[DFT-r2SCAN] TiVCu (P4/nmm): unscreened plasma energy of the conduction electrons = 3.00 eV, lowest plasmon frequency = 16.11 eV, αs (opaque sample) = 43 %, visible light transmission (VLT) through a 10 nm film = 16 %, ⟨ε2^inter⟩ (800–2500 nm) = 32
[DFT-r2SCAN] CeCoOs (Imma): unscreened plasma energy of the conduction electrons = 3.05 eV, minimum unscreened plasma energy over polarizations = 2.35 eV, lowest plasmon frequency = 15.09 eV, αs (opaque sample) = 37 %, visible light transmission (VLT) through a 10 nm film = 14 %, spectral extent of optical hyperbolicity = 0.00 eV
[DFT-r2SCAN] Ba2Zn3Al5 (Ibam): unscreened plasma energy of the conduction electrons = 4.39 eV, minimum unscreened plasma energy over polarizations = 3.94 eV, lowest plasmon frequency = 11.48 eV, plasmonic quality factor −ε1/ε2 at 633 nm = 0.04, αs (opaque sample) = 41 %, visible light transmission (VLT) through a 10 nm film = 22 %
[DFT-r2SCAN] Mg2Pd2Al (C2/c): unscreened plasma energy of the conduction electrons = 4.66 eV, minimum unscreened plasma energy over polarizations = 3.61 eV, lowest plasmon frequency = 9.66 eV, plasmonic quality factor −ε1/ε2 at 633 nm = 0.71, αs (opaque sample) = 30 %, visible light transmission (VLT) through a 10 nm film = 30 %
[DFT-r2SCAN] RhPd3Zn4 (Pmmm): unscreened plasma energy of the conduction electrons = 5.63 eV, minimum unscreened plasma energy over polarizations = 5.29 eV, plasmonic quality factor −ε1/ε2 at 633 nm = 0.37, αs (opaque sample) = 38 %, visible light transmission (VLT) through a 10 nm film = 31 %, spectral extent of optical hyperbolicity = 0.00 eV
[DFT-r2SCAN] YNiIr2B (P4/mmm): unscreened plasma energy of the conduction electrons = 2.24 eV, minimum unscreened plasma energy over polarizations = 2.16 eV, lowest plasmon frequency = 14.50 eV, αs (opaque sample) = 48 %, visible light transmission (VLT) through a 10 nm film = 20 %, spectral extent of optical hyperbolicity = 0.00 eV
[DFT-r2SCAN] BaIrSnGe2 (I4mm): unscreened plasma energy of the conduction electrons = 3.94 eV, minimum unscreened plasma energy over polarizations = 3.73 eV, lowest plasmon frequency = 12.99 eV, plasmonic quality factor −ε1/ε2 at 633 nm = 0.26, αs (opaque sample) = 42 %, visible light transmission (VLT) through a 10 nm film = 36 %
[DFT-r2SCAN] Ti4MnPd (P4/mmm): unscreened plasma energy of the conduction electrons = 3.67 eV, minimum unscreened plasma energy over polarizations = 1.84 eV, lowest plasmon frequency = 9.61 eV, plasmonic quality factor −ε1/ε2 at 633 nm = 0.18, αs (opaque sample) = 39 %, visible light transmission (VLT) through a 10 nm film = 24 %